DFT results

cleavage of the Ge-H bond in GeH2(GeH3)-H (Ge cluster model) by aqueous NH2O⁻, plus 3 explicit H2O, etchant conc. 1 M, proceeding associatively on a path other than the lowest found / ωB97M-V/C-PCM//B3LYP-D4 (remark: this method missed its lab check; ωB97M-V's barriers for Ge and SiGe are far above those from measured etch rates) / Gibbs energy barrier at 25 °C (largest rise from the reactants or any minimum reached first): 118.7 kJ/mol
the aqueous cleavage of the Si-O bond of Si(OH)3-OTi(OH)3 (a cluster model of a silicate of Ti) by HF2⁻, 3 further explicit waters, etchant at 1 mol/L, associative path / ωB97M-V/C-PCM//B3LYP-D4 (remark: this method missed its lab check; the metal has fewer neighbors than in many solids, so may react far more easily than its film; the metal may hold too few waters; forms with a further bridge, which can be much lower, were left out) / Gibbs energy barrier at 25 °C (largest rise from the reactants or any minimum reached first): 35.3 kJ/mol / log10 of the Eyring rate per bond in s⁻¹ (25 °C, 1 mol/L of etchant): 6.6